Calculated properties

amorphous In-Ga oxide (In:Ga = 2:1), O atom (bonded to 3 In; 3.84 Å from the defect) at an O vacancy (charge 0; the missing O was bonded to 2 In and 1 Ga; nearest metals Ga at 1.6 Å, In at 1.9 Å, In at 2.6 Å, Ga at 3.1 Å and In at 3.6 Å); r2SCAN meta-GGA (remark: such values missed their lab check; a learned potential made the glass); quadrupole coupling C_Q of ¹⁷O 6.69 MHz; field-gradient asymmetry η 0.33
O adatom on bare GaN(10-10); DFT (PBEsol) (remark: the same calculation in r2SCAN+rVV10 missed its lab check on barriers; the program warned about an electronic state); hopping diffusion barrier in the easiest direction 1.641 eV
alpha-aluminum(III) oxide [R-3c], complex of Al-site Ge and Al-site Hf, charge +1, spin 1/2, about C3 symmetry, nucleus: Al with 6 O at 1.83 to 1.98 Å, 3.4 Å from the atom with the most spin, mean of 3 alike; HSE06 hybrid DFT (remark: this charge is never the stable one); quadrupole coupling eQVzz/h of ²⁷Al 2.90 MHz; field-gradient asymmetry η 0.59; net spin on the atom (in its Voronoi cell) 0.002 electrons; net s spin on the atom (in its PAW sphere) 0.001 electrons; net p spin on the atom (in its PAW sphere) 0.001 electrons; net d spin on the atom (in its PAW sphere) 0.001 electrons
OH on EtCp-precovered Ir(111) (1.2 EtCp/nm²), slab cell with a surface area of 1.61 nm²; rev-vdW-DF2 (remark: this method missed its lab check on clean surfaces); formation energy (against H2O(g) and H2(g)) 0.14 eV
Mo(110), with half a layer of O in threefold hollows (2×1), surface Mo atom (bonded to O and 10 Mo, and to Cl of the adsorbate; 1.0 Å below the adsorbate-free surface's top heavy atom; one of 2 alike) beside intact adsorbed HfCp2Cl2, coverage 0.89 per nm²; r2SCAN+rVV10; bond length Mo-O 2.20 Å; shortest bond length Mo-Mo 2.56 Å; longest bond length Mo-Mo 3.28 Å; bond length Mo-Cl (to the adsorbate) 2.62 Å
solid Pd(C11H21N2)(allyl) (C11H21N2 has SMILES CC(=CC(C)=NC(C)C)[N-]C(C)C), molecular solid, P21/c, 4 f.u. per primitive cell; rev-vdW-DF2; density 1.505 g/cm³; lattice constant along the unique axis 17.111 Å
interstitial H in amorphous In-Y oxide (In:Y = 5:1); HSE06 (relaxed in HSE06) (remark: a learned potential made the glass; not checked against measurements; leaves out levels buried in the valence band; some of its traps are shallow in r2SCAN, and may ionise in a larger cell); standard deviation over sites of the filled Kohn-Sham defect level (charge -1, as a hydroxyl beside two trapped electrons) 0.26 eV
gas-phase ligand exchange Pt(MeCp)(CH3)3 + GeH4 → PtH(MeCp)(CH3)2 + GeH3CH3; ωB97X-D3(BJ); reaction entropy at 298 K and 1 bar 21.2 J/(mol K); zero-point contribution to the reaction enthalpy 4.3 kJ/mol
monoclinic gallium sesquioxide, complex of Ga-site Zr and a Ga vacancy, on two Ga sites with 4 and 6 O neighbours (mean bond lengths 1.84 and 2.00 Å, respectively), total moment 1 μB at q = -1 and 0 μB at q = -2, metastable geometry at q = -1 and -2; HISS + one-dimensional multiphonon theory with HSE06 coupling (remark: one charge is never the lowest (negative U); the host also self-traps holes; from an extrapolated curve; other routes probably dominate; such values missed their lab check badly, and real capture can be far faster); direct multiphonon capture cross-section at 300 K (hole capture at charge -2) 1.5e-17 cm²
Cu(111) clean surface, reaction SiHMe3 → SiMe3* + H* (dissociative adsorption), in-plane supercell area 0.88 nm²; RPBE//r2SCAN+rVV10 (remark: not checked against measurements); adsorption energy before reaction (negative if bound) 0.26 eV; reaction energy (from the separated reactants to the product) 0.42 eV
Sr/Zr co-doped BaTiO3 perovskite (4 Sr replacing Ba and 4 Zr replacing Ti per 8 f.u.), one quasirandom arrangement, vanishing stress tensor, sp. gr. P1, pseudocubic directions labeled so that a ≤ b ≤ c; PBEsol on r2SCAN+rVV10 geometries (remark: not checked against measurements); mean Born effective charge of Ba along a 2.69 e; mean Born effective charge of Ba along b 2.73 e; mean Born effective charge of Ba along c 2.77 e; mean Born effective charge of Sr along a 2.56 e; mean Born effective charge of Sr along b 2.62 e; mean Born effective charge of Sr along c 2.56 e
RuAl (CsCl prototype) with Al replaced by Ru at the Σ5 [001](210) STGB, solute coverage 0.84 atoms/nm²; PBEsol + Landauer transport (remark: the same calculation in r2SCAN missed its lab check on pure metals' clean boundaries; what a magnetic solute adds depends strongly on the functional; the functionals differ on the solute's moment; may not be converged; its magnetic state is unsure); specific resistance added to the clean boundary's 0.080 fΩ m²; specific resistance 1.78 fΩ m²; mean electron reflection probability 70.4 %; Landauer conductance per area 0.3959 ×10¹⁵ S/m²